Calculated properties

Ag2HgI4 (I-4) (+1.2% biaxial strain in the (001) plane) was studied in PBE, where its strain energy per atom equals 0.510 meV atom⁻¹ and its ⟨σ$_∥$⟩ (tension positive) equals 0.163 GPa.
Within r2SCAN, Fe$_3$NRh (Pm-3m) (biaxially strained by -1.6% in the (111) plane) (remark: doubtful) is found to have a strain energy per atom of -1.848 meV atom⁻¹ and a ⟨σ$_∥$⟩ (tension positive) of -1.230 GPa.
Within SCAN, body-centered tetragonal Sn (I4/mmm) (ε_[100] = -2.4%, uniaxial) (remark: doubtful) is found to have a strain energy per atom of 2.150 meV atom⁻¹.
Pb$_5$S$_4$Se (C2/m) (biaxially strained by +3% in the (001) plane) was studied in SevenNet-l3i5 (machine-learned potential), where its strain energy per atom equals 13.06 meV atom⁻¹ and its ⟨σ$_∥$⟩ (tension positive) equals 2.457 GPa.
GeSi$_2$Sn (Pmm2) (biaxially strained by +3% in the (001) plane) was studied in GFN1-xTB (tight binding), where its strain energy per atom equals 12.11 meV atom⁻¹ and its ⟨σ$_∥$⟩ (tension positive) equals 2.541 GPa.
Within PBEsol, a nanosheet of MoO$_3$ (in-plane ε$_{xx}$ = ε$_{yy}$ = +1%) is found to have a strain energy per atom of 1.456 meV atom⁻¹ and a mean in-plane 2D stress (positive = tensile) of 1.632 N/m.
GeF2 (Pnma) (+3% uniaxial strain along [010]) was studied in rev-vdW-DF2, where its strain energy per atom equals 1.370 meV atom⁻¹ and its uniaxial stress (tension positive) equals 1.168 GPa.
Within MACE-MPA-0 (machine-learned potential), Ba$_2$O$_6$SnZr (P4/mmm) (+2.4% biaxial strain parallel to (001), zero out-of-plane strain) is found to have a strain energy per atom of 16.62 meV atom⁻¹ and a ⟨σ$_∥$⟩ (tension positive) of 6.863 GPa.
Within Stillinger-Weber (force field), Cd2SeTe (P3m1) (-1% biaxial strain in the (11-20) plane) is found to have a strain energy per atom of 1.719 meV atom⁻¹ and a ⟨σ$_∥$⟩ (tension positive) of -0.901 GPa.
A nanosheet of MoSSe (in-plane ε$_{xx}$ = ε$_{yy}$ = +3%) was studied in GFN1-xTB (tight binding), where its strain energy per atom equals 17.12 meV atom⁻¹ and its mean in-plane 2D stress (positive = tensile) equals 2.729 N/m.
Ga$_3$InO$_6$ (R3) (biaxially strained by +3% in the (0001) plane) was studied in CHGNet 0.3.0 (machine-learned potential), where its strain energy per atom equals 18.68 meV atom⁻¹ and its ⟨σ$_∥$⟩ (tension positive) equals 9.012 GPa.
Within EAM (force field), TiW$_4$ (C2/m) (ε_[010] = -2.25%, uniaxial) is found to have a strain energy per atom of 8.874 meV atom⁻¹ and a uniaxial stress (tension positive) of -7.711 GPa.